DFT results

Crystal  Symmetry  Case  Functional  Result
rhombohedral CdSn2Pb2S5  R3m  -  BEEF-vdW  computed minimum direct band gap 0.303 eV
monoclinic InSc4YN6  P2/m  -  DFT-PBEsol  cell volume per atom 11.9 A^3/atom
Co3Pt2PdNi6  Pmm2  -  SevenNet-l3i5 (machine-learned potential)  G_H 82.52 GPa; Young's modulus (Voigt–Reuss–Hill average) 219.0 GPa; VRH Poisson's ratio 0.327; longitudinal sound velocity v_l (polycrystalline) 5.248 km/s; polycrystalline transverse sound velocity 2.662 km/s; Debye temperature from elastic constants 386.0 K
Nb2MoO8  C2/m  -  DFT-PBEsol  D(E) averaged from about 0.4 eV below to about 0.4 eV above E_F 0.175 states/eV per atom
orthorhombic Zn5Au  Cmmm  -  AM05  D(E) averaged from about 0.2 eV below to about 0.2 eV above E_F 0.266 states/eV per atom
trigonal Cu5MgS5Se  P3m1  -1.5% biaxial strain in the (0001) plane  DFT (r2SCAN)  D(E) averaged from about 0.4 eV below to about 0.4 eV above E_F 0.658 states/eV per atom; energy relative to the unstrained structure 3.124 meV/atom; average in-plane stress (σ_xx + σ_yy)/2 (tensile > 0) -1.748 GPa
orthorhombic ordered Hg0.75Zn0.25Se0.5Te0.5  Pmm2  -  DFT (r2SCAN)  G_H 15.53 GPa; Young's modulus (Voigt–Reuss–Hill average) 41.97 GPa; VRH Poisson's ratio 0.351; longitudinal sound velocity v_l (polycrystalline) 3.038 km/s; polycrystalline transverse sound velocity 1.455 km/s; Debye temperature from elastic constants 155.8 K
Mg2LaTaO6  R-3  -  mBJ  computed minimum direct band gap 5.125 eV